Relaxed structures from a DFT study of these cases:
- an N vacancy with added 2 H near the interface of Si3N4 on Si(001)
- an N vacancy near the interface of Si3N4 on Si(001)

They can include metastable forms and reference structures, such as a clean host or a free molecule. Learned potentials proposed many of the starting structures, and made any amorphous part.

A periodic cell (H20N71Si163, charge +2, net moment 1 μB), relaxed in r2SCAN:
254
Lattice="11.5491 0 0 0 11.5491 0 0.5542 0.4135 28.1478" pbc="T T T"
N 11.345 5.034 0.044
Si 6.554 8.959 0.083
N 6.536 10.649 0.114
H 0.051 5.997 0.231
N 3.996 3.956 0.434
N 4.139 0.246 0.561
Si 9.689 0.466 0.803
Si 9.89 4.549 0.968
Si 9.699 8.462 0.987
Si 2.437 3.488 1.13
Si 5.6 3.808 1.197
Si 2.528 11.542 1.234
Si 2.793 7.742 1.326
Si 5.625 11.432 1.412
Si 5.189 7.835 1.556
Si 9.947 2.371 2.221
Si 2.101 5.681 2.342
Si 9.746 6.378 2.373
Si 5.864 5.806 2.509
Si 9.61 10.209 2.486
Si 5.969 1.934 2.573
Si 2.149 9.656 2.575
Si 2.246 1.827 2.694
Si 5.701 9.69 2.929
Si 8.014 2.167 3.726
Si 0.164 6.056 3.702
Si 0.184 2.151 3.79
Si 7.853 6.047 3.776
Si 0.084 9.889 3.768
Si 3.947 5.773 3.89
Si 7.808 9.852 3.96
Si 4.125 1.936 4.053
Si 3.825 9.738 4.223
Si 0.173 4.109 5.114
Si 7.918 4.078 5.125
Si 0.155 7.928 5.141
Si 0.155 0.226 5.197
Si 7.88 0.273 5.231
Si 7.84 7.886 5.246
Si 4.036 3.928 5.306
Si 3.941 7.703 5.324
Si 3.995 0.125 5.496
Si 9.821 4.054 6.521
Si 9.801 0.178 6.604
Si 2.054 4.027 6.569
Si 6.011 4.027 6.569
Si 2.011 7.843 6.616
Si 5.924 7.838 6.614
Si 9.801 7.855 6.555
Si 2.004 0.199 6.694
Si 6.003 0.184 6.694
Si 9.812 2.146 7.923
Si 9.812 5.943 7.939
Si 2.035 2.148 7.994
Si 5.976 2.143 7.993
Si 2.051 5.927 7.965
Si 5.967 5.926 7.971
Si 2.063 9.761 7.981
Si 5.974 9.756 7.995
Si 9.806 9.763 7.952
Si 4.005 2.145 9.305
Si 7.915 2.141 9.327
Si 4.006 5.947 9.294
Si 7.894 5.935 9.321
Si 11.71 5.921 9.344
Si 4.013 9.766 9.318
Si 11.685 2.141 9.361
Si 7.901 9.734 9.358
Si 11.713 9.736 9.36
Si 4.016 0.177 10.609
Si 7.924 0.18 10.624
Si 11.719 0.163 10.638
Si 4.003 4.06 10.691
Si 7.899 4.053 10.729
Si 4.016 7.833 10.709
Si 11.72 4.052 10.754
Si 7.892 7.802 10.75
Si 11.728 7.804 10.753
Si 5.968 0.187 11.912
Si 2.1 0.19 11.976
Si 5.928 4.064 12.043
Si 9.829 11.683 12.015
Si 2.117 4.066 12.109
Si 9.813 4.06 12.12
Si 2.117 7.812 12.13
Si 5.932 7.809 12.096
Si 9.813 7.764 12.134
Si 5.93 2.087 13.286
Si 9.871 2.075 13.342
Si 2.075 9.832 13.339
Si 5.997 9.841 13.279
Si 2.135 2.092 13.373
Si 9.802 9.745 13.37
Si 2.139 5.911 13.618
Si 5.915 5.894 13.554
Si 9.831 5.895 13.634
Si 7.88 1.998 14.534
Si 4.062 9.958 14.563
Si 4.063 2.076 14.727
Si 11.789 2.087 14.733
Si 7.87 9.717 14.698
Si 11.711 9.777 14.725
Si 7.827 5.833 14.939
Si 4.053 5.898 15.084
Si 11.792 5.892 15.054
Si 7.867 11.703 15.937
Si 4.132 8.176 15.995
Si 7.91 3.722 16.072
Si 11.65 11.711 16.054
Si 4.022 11.75 16.118
Si 7.776 7.847 16.182
Si 11.83 7.97 16.249
Si 4.079 3.699 16.435
Si 11.827 3.838 16.356
H 9.626 9.795 17.174
Si 9.688 0.666 17.319
Si 9.796 3.135 17.334
Si 9.745 8.303 17.337
Si 2.331 8.639 17.38
Si 2.011 11.704 17.4
Si 6.031 11.671 17.373
Si 5.914 8.522 17.493
Si 6.202 3.171 17.611
Si 2.092 3.199 17.88
N 6.086 10.127 18.207
N 2.102 10.181 18.301
H 4.136 4.862 18.39
N 1.738 1.54 18.504
N 6.248 1.521 18.456
N 2.781 7.41 18.559
N 9.648 3.942 18.922
N 6.593 4.301 18.94
N 5.645 7.437 18.851
H 6.872 10.106 18.871
H 11.659 7.511 18.974
H 6.426 6.822 19.059
N 4.069 5.109 19.386
Si 4.153 6.891 19.44
Si 9.937 11.204 19.464
Si 1.431 7.329 19.597
Si 9.792 8.732 19.638
N 11.105 9.912 19.555
Si 8.126 4.031 19.692
Si 11.165 4.553 19.651
Si 1.215 10.117 19.815
Si 0.818 1.437 19.999
Si 2.436 4.351 20.027
N 10.71 0.997 20.194
Si 6.349 1.643 20.199
H 10.084 1.797 20.184
Si 5.417 4.275 20.233
N 1.416 5.748 20.195
N 8.738 10.125 20.177
N 0.632 3.162 20.463
N 1.694 8.695 20.626
N 7.728 2.586 20.657
N 5.055 2.692 20.708
H 6.22 8.811 20.847
H 4.025 10.455 20.77
N 1.549 11.533 20.825
N 9.226 7.767 20.995
N 8.274 5.036 21.101
H 1.023 5.741 21.142
N 3.89 7.138 21.15
N 10.816 5.12 21.329
N 5.836 0.486 21.465
N 5.637 5.186 21.645
Si 8.35 9.228 21.63
N 3.029 4.336 21.706
H 6.409 5.837 21.68
Si 9.456 6.163 21.713
Si 3.03 8.514 21.66
N 6.604 9.185 21.717
N 3.88 10.188 21.756
Si 11.226 3.522 21.942
Si 8.273 3.562 21.995
Si 4.849 1.778 22.168
Si 4.101 5.704 22.186
N 3.143 1.543 22.34
N 9.785 2.766 22.31
Si 5.721 10.524 22.31
Si 2.541 11.483 22.261
H 11.544 8.829 22.485
Si 2.477 3.094 22.797
H 11.005 11.587 22.8
N 11.307 8.011 23.034
N 0.79 3.014 23.111
N 2.463 8.23 23.158
N 8.944 9.533 23.25
N 9.25 6.437 23.437
N 7.998 3.787 23.693
N 8.208 0.935 23.823
N 5.415 2.025 23.798
Si 9.817 8.084 23.849
N 2.097 10.864 23.845
N 10.876 11.519 23.808
Si 9.12 2.396 23.86
N 1.37 5.837 23.948
N 4.141 5.964 23.881
Si 1.14 7.501 23.874
N 6.03 10.811 23.991
Si 9.213 11.076 24.185
N 3.044 3.534 24.321
H 0.552 5.343 24.291
H 4.392 7.909 24.344
Si 6.58 0.889 24.44
Si 8.36 5.314 24.486
Si 2.662 9.292 24.474
Si 2.77 5.21 24.726
N 4.31 8.842 24.735
Si 11.977 2.769 24.777
Si 0.765 11.565 24.797
N 6.998 6.283 24.855
N 10.281 2.523 25.024
Si 5.44 5.654 24.98
Si 4.428 2.802 25.051
N 1.389 8.42 25.35
Si 5.582 9.768 25.331
N 1.27 1.516 25.507
N 10.087 8.402 25.562
N 5.184 4.156 25.749
N 11.942 4.135 25.805
N 8.785 10.838 25.85
N 9.089 4.872 26.001
N 6.562 1.018 26.17
Si 10.311 3.738 26.21
N 11.881 10.714 26.153
N 3.895 1.744 26.292
N 6.967 8.838 26.262
Si 11.64 9.035 26.288
N 2.768 5.36 26.448
Si 6.735 7.072 26.42
Si 8.797 9.225 26.363
N 5.146 6.537 26.524
N 4.725 10.61 26.508
Si 2.275 1.736 26.934
Si 7.988 0.4 27.033
Si 5.016 0.662 26.997
Si 4.399 5.083 27.046
Si 1.371 4.591 27.119
H 4.093 10.041 27.059
H 10.329 3.257 27.588
Si 8.548 5.071 27.673
N 7.763 6.577 27.653
Si 11.978 11.086 27.841
N 9.029 1.345 27.878
N 2.017 3.205 27.904
H 2.98 8.342 28.038
N 11.583 9.252 28.038
N 2.017 11.901 27.983
H 7.707 2.978 28.107
N 7.36 3.944 28.143
H 8.339 7.307 28.063
N 8.825 8.998 28.067

A periodic cell (H20N71Si163, charge +3), relaxed in r2SCAN:
254
Lattice="11.5491 0 0 0 11.5491 0 0.5542 0.4135 28.1478" pbc="T T T"
N 6.813 3.522 0
N 11.353 5.032 0.043
Si 6.564 8.955 0.106
N 6.545 10.644 0.12
H 0.067 5.992 0.238
N 4.007 3.951 0.437
N 4.151 0.235 0.565
Si 9.7 0.463 0.807
Si 9.902 4.547 0.977
Si 9.711 8.454 1
Si 2.45 3.487 1.142
Si 5.61 3.804 1.205
Si 2.544 11.535 1.25
Si 2.803 7.74 1.335
Si 5.638 11.43 1.42
Si 5.197 7.829 1.569
Si 9.962 2.369 2.227
Si 2.115 5.68 2.351
Si 9.762 6.376 2.383
Si 5.879 5.801 2.517
Si 9.624 10.208 2.492
Si 5.983 1.932 2.581
Si 2.164 9.651 2.588
Si 2.264 1.825 2.704
Si 5.717 9.689 2.937
Si 8.03 2.167 3.731
Si 0.18 6.056 3.711
Si 0.201 2.151 3.795
Si 7.868 6.046 3.783
Si 0.099 9.891 3.775
Si 3.963 5.772 3.898
Si 7.824 9.853 3.966
Si 4.142 1.935 4.062
Si 3.842 9.736 4.232
Si 0.191 4.109 5.119
Si 7.936 4.078 5.129
Si 0.173 7.929 5.148
Si 0.173 0.227 5.203
Si 7.899 0.275 5.236
Si 4.054 3.928 5.313
Si 3.961 7.702 5.332
Si 7.859 7.887 5.251
Si 4.014 0.125 5.503
Si 9.839 4.056 6.525
Si 9.819 0.181 6.608
Si 2.072 4.029 6.574
Si 6.03 4.03 6.573
Si 2.03 7.846 6.622
Si 5.945 7.84 6.62
Si 9.819 7.857 6.56
Si 2.023 0.201 6.699
Si 6.024 0.187 6.699
Si 9.832 2.149 7.925
Si 9.832 5.945 7.942
Si 5.997 2.146 7.995
Si 2.056 2.151 7.997
Si 2.072 5.93 7.969
Si 5.989 5.928 7.975
Si 2.086 9.766 7.986
Si 5.998 9.761 7.999
Si 9.827 9.766 7.955
Si 7.936 2.145 9.327
Si 4.027 2.15 9.306
Si 7.915 5.938 9.324
Si 11.731 5.926 9.345
Si 4.028 5.952 9.297
Si 4.038 9.774 9.322
Si 11.706 2.146 9.362
Si 0.186 9.741 9.361
Si 7.925 9.739 9.362
Si 4.044 0.186 10.613
Si 7.95 0.188 10.627
Si 11.742 0.17 10.639
Si 4.026 4.064 10.691
Si 7.922 4.055 10.73
Si 4.042 7.84 10.71
Si 11.743 4.057 10.754
Si 7.913 7.805 10.751
Si 11.75 7.81 10.752
Si 5.997 0.198 11.918
Si 2.125 0.195 11.973
Si 5.951 4.067 12.043
Si 9.855 11.692 12.018
Si 2.14 4.071 12.107
Si 9.838 4.065 12.119
Si 2.14 7.822 12.124
Si 5.956 7.817 12.1
Si 9.835 7.772 12.13
Si 5.97 2.097 13.296
Si 9.905 2.085 13.347
Si 2.096 9.84 13.339
Si 6.02 9.852 13.283
Si 2.171 2.097 13.369
Si 9.816 9.752 13.365
Si 2.17 5.921 13.607
Si 5.94 5.895 13.551
Si 9.851 5.902 13.627
Si 7.923 2.019 14.55
Si 4.082 9.964 14.562
Si 4.098 2.067 14.725
Si 11.832 2.07 14.734
Si 7.891 9.736 14.703
Si 11.723 9.786 14.714
Si 7.852 5.849 14.937
Si 11.82 5.907 15.033
Si 4.076 5.903 15.077
Si 7.892 11.723 15.948
Si 4.152 8.177 15.989
Si 7.968 3.751 16.089
Si 4.04 11.748 16.126
Si 11.664 11.704 16.065
Si 7.777 7.861 16.177
Si 11.831 7.976 16.232
Si 0.337 3.847 16.328
Si 4.123 3.692 16.428
H 9.629 9.804 17.192
Si 9.708 0.688 17.341
Si 9.881 3.186 17.34
Si 9.742 8.308 17.327
Si 2.338 8.627 17.355
Si 2.024 11.668 17.406
Si 6.051 11.684 17.376
Si 5.92 8.538 17.497
Si 6.255 3.186 17.614
Si 2.139 3.121 17.87
N 6.104 10.141 18.213
N 2.116 10.148 18.308
H 4.181 4.849 18.363
N 1.731 1.495 18.522
N 6.276 1.541 18.456
N 2.778 7.365 18.525
N 9.799 4.117 18.924
N 6.662 4.339 18.939
N 5.64 7.456 18.862
H 11.622 7.51 18.902
H 6.893 10.114 18.873
H 6.433 6.87 19.103
N 4.092 5.093 19.362
Si 4.151 6.882 19.419
Si 1.394 7.299 19.502
N 11.1 9.889 19.532
Si 9.931 11.18 19.464
Si 9.785 8.712 19.637
Si 8.208 4.09 19.688
Si 1.205 10.075 19.808
Si 11.216 4.484 19.858
N 1.221 5.589 19.932
Si 0.803 1.379 20.012
Si 2.502 4.294 19.963
N 10.701 0.946 20.238
Si 6.401 1.656 20.193
Si 5.479 4.299 20.23
N 8.736 10.1 20.177
H 10.064 1.734 20.299
N 0.6 3.104 20.492
N 7.81 2.603 20.601
N 1.655 8.619 20.593
N 5.129 2.722 20.73
H 4.028 10.439 20.742
H 6.246 8.824 20.825
N 1.547 11.486 20.828
H 0.994 5.673 20.951
N 9.25 7.752 21.009
N 8.329 5.038 21.125
N 3.817 7.095 21.116
N 5.869 0.484 21.451
N 10.862 5.095 21.454
N 5.643 5.226 21.633
Si 2.998 8.492 21.638
Si 8.364 9.215 21.645
N 2.981 4.356 21.664
H 6.397 5.894 21.714
N 6.616 9.169 21.713
N 3.879 10.167 21.726
Si 9.484 6.173 21.774
Si 8.306 3.549 21.996
Si 11.235 3.458 22.03
Si 4.884 1.77 22.165
Si 4.089 5.698 22.176
N 3.168 1.536 22.292
N 9.79 2.714 22.333
Si 5.736 10.513 22.301
Si 2.559 11.467 22.253
H 11.54 8.815 22.503
Si 2.494 3.075 22.782
H 11.018 11.57 22.814
N 11.305 7.989 23.042
N 0.82 2.951 23.142
N 2.454 8.231 23.144
N 8.955 9.524 23.261
N 9.253 6.438 23.475
N 8.012 3.779 23.688
N 8.213 0.917 23.834
N 5.428 2.006 23.798
N 2.12 10.864 23.842
N 10.892 11.505 23.823
Si 9.114 2.377 23.889
N 1.378 5.821 23.949
N 4.141 5.957 23.867
Si 1.145 7.487 23.88
Si 9.826 8.082 23.879
N 6.034 10.796 23.982
Si 9.228 11.064 24.203
N 3.078 3.526 24.29
H 0.562 5.332 24.309
H 4.402 7.898 24.329
Si 6.585 0.867 24.448
Si 8.358 5.304 24.506
Si 2.673 9.284 24.469
Si 2.779 5.193 24.724
N 4.319 8.83 24.72
Si 11.988 2.741 24.812
Si 0.786 11.553 24.808
N 6.998 6.276 24.854
N 10.288 2.512 25.039
Si 5.44 5.652 24.979
Si 4.444 2.79 25.052
N 1.4 8.412 25.346
Si 5.59 9.753 25.331
N 1.289 1.499 25.529
N 10.1 8.399 25.581
N 5.192 4.15 25.743
N 11.951 4.122 25.811
N 8.797 10.828 25.863
N 9.09 4.856 26.009
N 6.57 1.003 26.173
Si 10.318 3.731 26.226
N 11.909 10.7 26.163
N 3.907 1.74 26.297
N 6.974 8.83 26.26
Si 11.657 9.026 26.302
N 2.778 5.338 26.442
Si 6.736 7.068 26.424
Si 8.804 9.216 26.381
N 5.145 6.532 26.519
N 4.725 10.6 26.5
Si 5.023 0.648 27.003
Si 2.292 1.727 26.957
Si 4.41 5.072 27.048
Si 7.999 11.941 27.043
Si 1.382 4.581 27.129
H 4.103 10.029 27.06
H 10.345 3.251 27.603
Si 8.554 5.064 27.686
N 7.768 6.57 27.65
N 9.041 1.343 27.88
N 2.028 3.199 27.916
Si 11.994 11.079 27.853
H 2.991 8.34 28.046
N 11.596 9.244 28.049
N 2.033 11.893 27.999
H 7.717 2.971 28.116
H 8.335 7.3 28.071
N 8.832 8.988 28.081

A periodic cell (H20N71Si163, charge +1), relaxed in r2SCAN:
254
Lattice="11.5491 0 0 0 11.5491 0 0.5542 0.4135 28.1478" pbc="T T T"
N 6.835 3.525 0
N 11.374 5.029 0.062
Si 6.577 8.951 0.069
N 6.56 10.641 0.114
H 0.079 5.993 0.248
N 4.021 3.949 0.438
N 4.162 0.245 0.563
Si 9.712 0.458 0.807
Si 9.91 4.545 0.966
Si 9.72 8.459 0.982
Si 2.461 3.479 1.128
Si 5.624 3.801 1.196
Si 2.549 11.537 1.227
Si 2.814 7.732 1.325
Si 5.648 11.422 1.409
Si 5.212 7.829 1.55
Si 9.965 2.366 2.222
Si 2.121 5.67 2.342
Si 9.763 6.373 2.373
Si 5.883 5.799 2.507
Si 9.629 10.2 2.489
Si 5.989 1.925 2.572
Si 2.168 9.649 2.569
Si 2.265 1.819 2.693
Si 5.718 9.681 2.926
Si 8.031 2.157 3.728
Si 0.18 6.045 3.701
Si 0.202 2.142 3.789
Si 7.87 6.038 3.776
Si 0.103 9.878 3.767
Si 3.965 5.764 3.889
Si 7.824 9.841 3.959
Si 4.143 1.926 4.052
Si 3.842 9.729 4.22
Si 0.188 4.098 5.115
Si 7.932 4.068 5.126
Si 0.17 7.915 5.141
Si 0.171 0.215 5.197
Si 7.894 0.262 5.233
Si 7.853 7.875 5.247
Si 4.051 3.918 5.306
Si 3.954 7.693 5.323
Si 4.009 0.115 5.496
Si 9.835 4.042 6.523
Si 9.815 0.165 6.605
Si 2.068 4.014 6.571
Si 6.024 4.016 6.572
Si 2.024 7.829 6.617
Si 5.936 7.826 6.614
Si 9.815 7.843 6.555
Si 2.018 0.187 6.695
Si 6.016 0.171 6.696
Si 9.823 2.132 7.926
Si 9.824 5.931 7.941
Si 2.046 2.135 7.997
Si 5.986 2.13 7.996
Si 2.062 5.914 7.968
Si 5.978 5.914 7.973
Si 2.072 9.748 7.981
Si 5.983 9.742 7.996
Si 9.817 9.749 7.953
Si 4.016 2.131 9.31
Si 7.925 2.125 9.331
Si 4.016 5.933 9.298
Si 7.905 5.922 9.323
Si 11.72 5.907 9.347
Si 4.019 9.75 9.318
Si 11.696 2.127 9.365
Si 7.911 9.718 9.357
Si 11.722 9.72 9.362
Si 4.018 0.158 10.611
Si 7.929 0.161 10.626
Si 11.724 11.696 10.641
Si 4.01 4.046 10.696
Si 7.907 4.04 10.731
Si 4.023 7.819 10.714
Si 11.727 4.037 10.759
Si 7.903 7.788 10.754
Si 11.736 7.79 10.758
Si 5.97 11.713 11.91
Si 5.937 4.049 12.047
Si 2.103 11.723 11.981
Si 9.832 11.664 12.017
Si 9.819 4.043 12.124
Si 2.123 4.05 12.115
Si 9.822 7.749 12.142
Si 2.123 7.795 12.138
Si 5.941 7.792 12.096
Si 5.923 2.063 13.279
Si 9.87 2.054 13.341
Si 2.08 9.816 13.347
Si 6.006 9.82 13.286
Si 2.13 2.076 13.377
Si 9.816 9.729 13.382
Si 2.141 5.894 13.627
Si 5.919 5.883 13.558
Si 9.841 5.879 13.641
Si 7.871 1.97 14.524
Si 4.069 9.935 14.568
Si 4.062 2.066 14.726
Si 11.779 2.087 14.735
Si 7.881 9.696 14.707
Si 11.723 9.761 14.746
Si 7.833 5.818 14.943
Si 4.059 5.878 15.09
Si 11.796 5.87 15.072
Si 7.878 11.683 15.944
Si 4.133 8.156 16.006
Si 7.875 3.694 16.052
Si 4.037 11.734 16.108
Si 11.667 11.711 16.057
Si 7.796 7.831 16.198
Si 11.846 7.949 16.27
Si 4.06 3.686 16.435
Si 11.813 3.821 16.373
H 9.649 9.789 17.155
Si 9.702 0.651 17.322
Si 9.752 3.108 17.306
Si 9.768 8.3 17.357
Si 2.343 8.621 17.408
Si 2.037 11.708 17.399
Si 6.04 11.652 17.375
Si 5.921 8.496 17.497
Si 6.17 3.152 17.608
Si 2.082 3.233 17.895
N 6.092 10.104 18.206
N 2.125 10.182 18.295
H 4.066 4.862 18.415
N 1.803 1.542 18.493
N 6.247 1.5 18.456
N 2.787 7.41 18.592
N 5.652 7.407 18.841
N 9.532 3.909 18.873
N 6.533 4.272 18.941
H 6.87 10.086 18.877
H 6.42 6.77 19.026
H 11.678 7.527 19.06
Si 10.943 4.878 19.366
N 4.036 5.106 19.409
Si 4.161 6.87 19.464
Si 9.995 11.238 19.487
N 11.149 9.937 19.58
Si 8.056 4.013 19.688
Si 1.46 7.332 19.672
Si 9.838 8.758 19.651
Si 1.267 10.129 19.826
Si 0.929 1.458 20.02
H 10.2 1.865 20.069
Si 2.293 4.329 20.11
N 10.799 1.048 20.154
Si 6.342 1.631 20.204
Si 5.346 4.246 20.233
N 8.788 10.159 20.198
N 1.56 5.856 20.405
N 0.852 3.131 20.532
N 7.706 2.582 20.675
N 5.028 2.651 20.697
N 1.754 8.73 20.654
H 4.057 10.452 20.804
N 1.611 11.534 20.832
H 6.234 8.771 20.889
N 9.246 7.783 20.993
N 8.258 5.045 21.079
N 10.804 5.142 21.23
H 0.909 5.778 21.191
N 3.991 7.164 21.183
N 5.854 0.481 21.483
N 5.645 5.138 21.65
H 6.423 5.783 21.636
Si 8.378 9.241 21.628
N 3.079 4.311 21.739
Si 9.46 6.161 21.685
Si 3.084 8.509 21.681
N 6.637 9.191 21.729
Si 11.28 3.556 21.846
N 3.921 10.187 21.791
Si 8.297 3.572 21.975
Si 4.854 1.773 22.178
Si 4.122 5.692 22.19
N 9.828 2.803 22.269
Si 5.747 10.523 22.322
Si 2.575 11.475 22.281
N 3.16 1.529 22.398
H 11.582 8.821 22.471
Si 2.483 3.096 22.808
H 11.037 11.583 22.797
N 11.34 8.018 23.039
N 0.791 3.075 23.115
N 2.498 8.218 23.174
N 8.972 9.539 23.253
N 9.269 6.439 23.421
N 8.035 3.788 23.678
N 8.243 0.944 23.813
N 5.443 2.034 23.803
Si 9.171 2.405 23.818
Si 9.842 8.084 23.836
N 10.902 11.524 23.805
N 4.163 5.958 23.893
Si 1.167 7.498 23.877
N 2.117 10.851 23.862
N 1.388 5.838 23.971
N 6.064 10.817 24.002
Si 9.238 11.082 24.179
N 3.048 3.526 24.348
H 0.566 5.337 24.289
Si 6.613 0.902 24.436
H 4.421 7.909 24.355
Si 8.386 5.312 24.47
Si 2.686 9.283 24.483
Si 2.791 5.205 24.732
N 4.338 8.841 24.75
Si 11.998 2.786 24.765
Si 0.786 11.567 24.798
N 7.022 6.276 24.855
N 10.303 2.524 25.012
Si 5.462 5.647 24.98
Si 4.445 2.802 25.05
Si 5.61 9.772 25.332
N 1.413 8.416 25.36
N 1.282 1.521 25.504
N 10.11 8.398 25.558
N 11.955 4.132 25.824
N 5.207 4.15 25.758
N 8.808 10.839 25.848
N 9.108 4.873 25.994
N 6.591 1.022 26.173
Si 10.323 3.73 26.202
N 11.894 10.715 26.155
N 3.917 1.739 26.293
N 6.994 8.834 26.267
Si 11.661 9.033 26.284
Si 6.762 7.064 26.417
Si 8.824 9.224 26.355
N 2.79 5.36 26.46
N 5.175 6.531 26.532
N 4.76 10.608 26.519
Si 2.294 1.735 26.924
Si 5.043 0.664 26.995
Si 4.422 5.079 27.048
Si 8.012 11.945 27.032
Si 1.393 4.589 27.125
H 4.118 10.043 27.059
H 10.319 3.248 27.582
Si 8.573 5.067 27.664
N 7.787 6.573 27.656
Si 11.999 11.082 27.839
N 9.05 1.335 27.889
N 2.04 3.2 27.907
H 2.997 8.329 28.038
N 11.607 9.249 28.039
N 2.038 11.899 27.978
H 7.736 2.973 28.108
H 8.372 7.302 28.054
N 8.85 8.995 28.062
